Computed values

Calculations on SbPS3 in #31 with r2SCAN+D3(BJ) yield an avg. distance from P to its 3 NNs of 2.273 Å.